Crystal, System, Functional, Remark, "Ionization energy of occupied level 16, counted from the highest, degenerate levels grouped [eV]", "Ionization energy of occupied level 17, counted from the highest, degenerate levels grouped [eV]", "Ionization energy of occupied level 18, counted from the highest, degenerate levels grouped [eV]", "Ionization energy of occupied level 19, counted from the highest, degenerate levels grouped [eV]", "Ionization energy of occupied level 20, counted from the highest, degenerate levels grouped [eV]", "Ionization energy of occupied level 21, counted from the highest, degenerate levels grouped [eV]"
gaseous SiCl4(NHMe2), name: tetrachloro(dimethylamine)silicon, G0W0@ωB97X-D3(BJ)//ωB97X-D3(BJ), not checked against measurements, 22.5, 24.0, 24.0, 25.1, 26.1, 30.1